{"compound": "MgAu6Ga", "space_group": "No. 123", "method": "r2SCAN", "worst-axis ρ_0λ [×10⁻¹⁶ Ω m²]": 10.3}
{"compound": "C10H10F4N3NbO", "space_group": "Cc", "method": "r2SCAN+rVV10", "formation energy from the elements [eV atom⁻¹]": -0.73}
{"compound": "Sc2Co2In", "space_group": "No. 71", "method": "r2SCAN", "average atomic basin volume of scandium from Bader analysis [Å³]": 11.6, "average atomic basin volume of cobalt from Bader analysis [Å³]": 19.6, "average atomic basin volume of indium from Bader analysis [Å³]": 23.2}
{"compound": "KNaV4O9·2H2O", "space_group": "No. 15", "method": "r2SCAN+U", "effective hole mass along the crystallographic c axis [mₑ]": 4.2}
{"compound": "CaRuGa5", "space_group": "No. 123", "method": "r2SCAN", "worst-axis ρ_0λ [×10⁻¹⁶ Ω m²]": 17.5}
{"compound": "Hf4C2Se", "space_group": "No. 166", "method": "r2SCAN", "DOS at E_F [per eV per atom]": 0.28}
{"compound": "ZrNi2Ga2", "space_group": "P4/nmm", "method": "r2SCAN", "interband contribution to ε_2 at 0.5 eV": 93, "interband contribution to ε_2 at 0.75 eV": 55, "interband contribution to ε_2 at 1 eV": 32, "interband contribution to ε_2 at 1.25 eV": 23, "interband contribution to ε_2 at 1.5 eV": 17, "interband contribution to ε_2 at 2 eV": 15}
{"compound": "Tl2AgBrCl3", "space_group": "No. 38", "method": "r2SCAN+rVV10 shifted to the HSE06 gap", "static refractive index n(0)": 2.40, "clamped-ion dielectric permittivity ε(∞)": 5.74, "index of refraction at 589 nm": 2.14, "zero-frequency electronic birefringence Δn(0)": 0.639, "birefringence at a wavelength of 589 nm": 0.234, "optical absorption edge at 1 μm⁻¹ (direct transitions only) [eV]": 1.16}
{"compound": "MgPtGa2", "space_group": "No. 63", "method": "r2SCAN", "C_abs/V of a small sphere in water (400–700 nm) [μm²/μm³]": 18, "C_abs/V of a small sphere in water (700–1350 nm) [μm²/μm³]": 4.2}
{"compound": "La2BiNiO6", "space_group": "No. 14", "method": "r2SCAN+U", "modulus of the Ni atomic spin moment with SO coupling [Bohr magnetons]": 1.61, "net spin moment with SOC [μB per formula unit]": 1.02}
{"compound": "Ir3Ga", "space_group": "No. 44", "method": "r2SCAN", "worst-axis ρ_0λ [×10⁻¹⁶ Ω m²]": 15.2}
{"compound": "Y3Sb5O12", "space_group": "I-43m", "method": "r2SCAN", "number of 4d electrons per yttrium atom in filled states": 1.1, "yttrium 4d band centre (filled states only, valence band top at zero) [eV]": -3.28, "number of 5s electrons per antimony atom in filled states": 1.5, "antimony 5s band centre (filled states only, valence band top at zero) [eV]": -5.96, "number of 5p electrons per antimony atom in filled states": 1.6, "antimony 5p band centre (filled states only, valence band top at zero) [eV]": -3.31}